According to PET-OMat-S (machine-learned potential), intermetallic TaCo2Al (space group P4/mmm) has an elastic constant C44 of 99.91 GPa, a Poisson's ratio (Hill average) of 0.314, a longitudinal speed of sound in a polycrystal of 5.335 km/s, a transverse speed of sound in a polycrystal of 2.778 km/s and an elastic Debye temperature of 394.6 K.
At the PET-OMat-S (machine-learned potential) level, YZr3Al8 (space group P3m1) shows an elastic constant C44 of 76.48 GPa, a Poisson's ratio (Hill average) of 0.194, a longitudinal speed of sound in a polycrystal of 6.869 km/s, a transverse speed of sound in a polycrystal of 4.232 km/s and an elastic Debye temperature of 526.9 K.
According to PET-OMat-S (machine-learned potential), intermetallic Mg2RuGa3 (space group R-3m) has an elastic constant C44 of 59.95 GPa, a Poisson's ratio (Hill average) of 0.271, a longitudinal speed of sound in a polycrystal of 5.249 km/s, a transverse speed of sound in a polycrystal of 2.942 km/s and an elastic Debye temperature of 379.2 K.
According to PET-OMat-S (machine-learned potential), the niobium tungsten molybdenum carbide Nb2WMoC4 (space group P3m1) has an elastic constant C44 of 131.5 GPa, a Poisson's ratio (Hill average) of 0.273, a longitudinal speed of sound in a polycrystal of 7.446 km/s, a transverse speed of sound in a polycrystal of 4.163 km/s and an elastic Debye temperature of 618.6 K.
At the PET-OMAD-S (machine-learned potential) level, intermetallic CdCu6In (space group P-6m2) shows an elastic constant C44 of 40.55 GPa, a Poisson's ratio (Hill average) of 0.357, a longitudinal speed of sound in a polycrystal of 4.369 km/s, a transverse speed of sound in a polycrystal of 2.062 km/s and an elastic Debye temperature of 290.1 K.
At the PET-OMAD-S (machine-learned potential) level, Sc2GeS (space group R-3m) shows an elastic constant C44 of 76.08 GPa, a Poisson's ratio (Hill average) of 0.267, a longitudinal speed of sound in a polycrystal of 5.850 km/s, a transverse speed of sound in a polycrystal of 3.298 km/s and an elastic Debye temperature of 411.6 K.
At the PET-OMat-S (machine-learned potential) level, BeCd3STe3 (space group R3m) shows an elastic constant C44 of 15.63 GPa, a Poisson's ratio (Hill average) of 0.319, a longitudinal speed of sound in a polycrystal of 3.522 km/s, a transverse speed of sound in a polycrystal of 1.817 km/s and an elastic Debye temperature of 194.6 K.
At the HSE06 level, intermetallic Y3Fe2Cd (space group P4/mmm) (remark: doubtful) shows an elastic constant C44 of 47.15 GPa, a Poisson's ratio (Hill average) of 0.251, a longitudinal speed of sound in a polycrystal of 4.301 km/s, a transverse speed of sound in a polycrystal of 2.479 km/s and an elastic Debye temperature of 283.8 K.
At the PET-MAD-S 1.6 (machine-learned potential) level, the indium gallium molybdenum oxide InGaMo2O8 (space group P-3m1) shows an elastic constant C44 of 17.99 GPa, a Poisson's ratio (Hill average) of 0.256, a longitudinal speed of sound in a polycrystal of 4.116 km/s, a transverse speed of sound in a polycrystal of 2.357 km/s and an elastic Debye temperature of 304.6 K.
At the PET-MAD-S 1.6 (machine-learned potential) level, Ga2Al5P4Bi3 (space group R3m) shows an elastic constant C44 of 29.47 GPa, a Poisson's ratio (Hill average) of 0.271, a longitudinal speed of sound in a polycrystal of 4.587 km/s, a transverse speed of sound in a polycrystal of 2.569 km/s and an elastic Debye temperature of 291.1 K.
At the SevenNet-l3i5 (machine-learned potential) level, Rb5NaS2Te (space group P4/mmm) shows an elastic constant C44 of 2.74 GPa, a highest zone-centre vibration of the computed cell of 329.6 cm⁻¹, a Poisson's ratio (Hill average) of 0.350, a longitudinal speed of sound in a polycrystal of 2.958 km/s, a transverse speed of sound in a polycrystal of 1.421 km/s and an elastic Debye temperature of 129.1 K.
At the PET-OMat-S+D3(BJ) (machine-learned potential) level, MgB2Se4 (space group I4/m) shows an elastic constant C44 of 14.47 GPa, a highest zone-centre vibration of the computed cell of 696.3 cm⁻¹, a Poisson's ratio (Hill average) of 0.231, a longitudinal speed of sound in a polycrystal of 3.764 km/s, a transverse speed of sound in a polycrystal of 2.227 km/s and an elastic Debye temperature of 273.1 K.
According to PBEsol, L21 VFe2Ga has an elastic constant C44 of 140.4 GPa, a Poisson's ratio (Hill average) of 0.272, a longitudinal speed of sound in a polycrystal of 7.045 km/s, a transverse speed of sound in a polycrystal of 3.942 km/s and an elastic Debye temperature of 583.1 K.
According to PET-OMat-S (machine-learned potential), intermetallic Pt5Li (space group P4/mmm) has an elastic constant C44 of 60.68 GPa, a Poisson's ratio (Hill average) of 0.319, a longitudinal speed of sound in a polycrystal of 3.206 km/s, a transverse speed of sound in a polycrystal of 1.654 km/s and an elastic Debye temperature of 223.2 K.
At the LDA level, In4P2AsSb (space group P3m1) shows an elastic constant C44 of 22.53 GPa, a Poisson's ratio (Hill average) of 0.307, a Vickers hardness (empirical estimate) of 3.989 GPa, a longitudinal speed of sound in a polycrystal of 4.195 km/s, a transverse speed of sound in a polycrystal of 2.215 km/s and an elastic Debye temperature of 243.7 K.
According to PET-OMat-S (machine-learned potential), CaB2GeO6 (space group R-3) has an elastic constant C44 of 38.66 GPa, a Poisson's ratio (Hill average) of 0.293, a longitudinal speed of sound in a polycrystal of 7.460 km/s, a transverse speed of sound in a polycrystal of 4.034 km/s and an elastic Debye temperature of 614.6 K.
According to PET-OMat-S (machine-learned potential), the lanthanum copper aluminum silicide La3CuAl3Si2 (space group P-62m) has an elastic constant C44 of 62.31 GPa, a Poisson's ratio (Hill average) of 0.273, a longitudinal speed of sound in a polycrystal of 4.884 km/s, a transverse speed of sound in a polycrystal of 2.730 km/s and an elastic Debye temperature of 322.8 K.
At the MACE-MPA-0 (machine-learned potential) level, the niobium palladium silicide NbPdSi (space group P-62m) shows an elastic constant C44 of 128.9 GPa, a Poisson's ratio (Hill average) of 0.326, a longitudinal speed of sound in a polycrystal of 5.926 km/s, a transverse speed of sound in a polycrystal of 3.014 km/s and an elastic Debye temperature of 407.7 K.
At the PBEsol level, the gold silver silicide Au5AgSi (space group P4/mmm) shows an elastic constant C44 of 40.47 GPa, a Poisson's ratio (Hill average) of 0.395, a longitudinal speed of sound in a polycrystal of 3.567 km/s, a transverse speed of sound in a polycrystal of 1.484 km/s and an elastic Debye temperature of 193.9 K.
According to SevenNet-0 (machine-learned potential), the rubidium cesium niobium selenide Rb2CsNbSe4 (space group I-42m) (remark: doubtful: it relaxed to a cell whose proportions differ from the given one's by over 8%) has an elastic constant C44 of 1.15 GPa, a Poisson's ratio (Hill average) of 0.446, a longitudinal speed of sound in a polycrystal of 2.089 km/s, a transverse speed of sound in a polycrystal of 0.650 km/s and an elastic Debye temperature of 60.35 K.
At the PET-MAD-S 1.6 (machine-learned potential) level, the zinc copper silicide ZnCu6Si (space group P-6m2) shows an elastic constant C44 of 56.42 GPa, a Poisson's ratio (Hill average) of 0.304, a longitudinal speed of sound in a polycrystal of 5.114 km/s, a transverse speed of sound in a polycrystal of 2.713 km/s and an elastic Debye temperature of 397.3 K.
At the SevenNet-l3i5 (machine-learned potential) level, the hafnium zinc tin carbide Hf4ZnSnC2 (space group P-6m2) shows an elastic constant C44 of 63.34 GPa, a Poisson's ratio (Hill average) of 0.311, a longitudinal speed of sound in a polycrystal of 4.304 km/s, a transverse speed of sound in a polycrystal of 2.253 km/s and an elastic Debye temperature of 291.8 K.
According to PET-OMat-S (machine-learned potential), In4NPAs2 (space group I-4) has an elastic constant C44 of 41.08 GPa, a Poisson's ratio (Hill average) of 0.289, a Vickers hardness (empirical estimate) of 4.600 GPa, a longitudinal speed of sound in a polycrystal of 4.328 km/s, a transverse speed of sound in a polycrystal of 2.356 km/s and an elastic Debye temperature of 268.5 K.
At the MACE-MPA-0 (machine-learned potential) level, the cesium indium sulfide CsInS2 (space group R-3m) shows an elastic constant C44 of 19.28 GPa, a Poisson's ratio (Hill average) of 0.303, a longitudinal speed of sound in a polycrystal of 3.870 km/s, a transverse speed of sound in a polycrystal of 2.056 km/s and an elastic Debye temperature of 226.0 K.